Calculated properties

Calculations on interstitial H near the interface of amorphous SiO2 on amorphous InGaZnO4 (model 2) (4.0 Å into the amorphous SiO2 from interface 2, bonded to 1 O at charge +1, bonded to 1 Si at charge -1) with TASK (remark: one site in one model; a metastable level in HSE06; the same calculation in HSE06 missed its lab check) yield a thermodynamic transition level ε(0/-1) relative to the valence band maximum of amorphous InGaZnO4 of 1.98 eV.
Calculations on O vacancy with 2 added H atoms near the amorphous Al2O3/amorphous InGaZnO4 interface (depth in a-Al2O3 = 1.2 Å, relative to interface 1) with HISS (remark: one site in one model; the passivant doesn't stay bonded at the defect; includes a wider rearrangement of the stack; an unsure charge correction; its depth differs with its charge; the same calculation in HSE06 missed its lab check) yield a thermodynamic transition level ε(+4/+2) relative to the valence band maximum of amorphous InGaZnO4 of 3.24 eV.